First-principles data

r2SCAN+rVV10 gives stetindite (CeSiO4) a magnetic moment of 0.0 μB/atom.
r2SCAN predicts that HfTeO5 (C2/c) has a magnetic moment of 0.0 μB/atom.
r2SCAN+rVV10 gives monoclinic Ba2Ag2Te3 (C2/m, monoclinic) a magnetic moment of 0.0 μB/atom.
r2SCAN gives chalcopyrite ZnGeP2 (I-42d) a magnetic moment of 0.0 μB/atom.
r2SCAN predicts that orthorhombic Hf3Co2Si3 (Cmcm, orthorhombic) (remark: the magnetic order is undecided) has a magnetic moment of 0.2 μB/atom.
vdW-DF-cx predicts that rhombohedral PtTe (R-3m, rhombohedral) has a magnetic moment of 0.0 μB/atom.
r2SCAN gives orthorhombic Tb2Se3 (Pnma, orthorhombic) (remark: 4f moments left out) a magnetic moment of 0.0 μB/atom.
HSE06 predicts that tetragonal Ba3Sn2O7 (I4/mmm, tetragonal) has a magnetic moment of 0.0 μB/atom.
r2SCAN gives KLiTiF6 (P312) a magnetic moment of 0.0 μB/atom.
r2SCAN gives ThRh3C (Pm-3m) a magnetic moment of 0.0 μB/atom.
r2SCAN predicts that ThUC2 (R-3m) (remark: the magnetic order is undecided) has a magnetic moment of 0.0 μB/atom.
r2SCAN predicts that Sr4Ga2O7 (P21/c) has a magnetic moment of 0.0 μB/atom.
r2SCAN predicts that orthorhombic Ca2Pt8Si (Amm2, orthorhombic) has a magnetic moment of 0.0 μB/atom.
r2SCAN gives hexagonal Y5Ge3 (P6_3/mcm, hexagonal) a magnetic moment of 0.0 μB/atom.
r2SCAN+rVV10 gives trigonal Ba2TeBr2 (P-3m1, trigonal) a magnetic moment of 0.0 μB/atom.
r2SCAN+U predicts that cubic perovskite SrTiO3 has a magnetic moment of 0.0 μB/atom.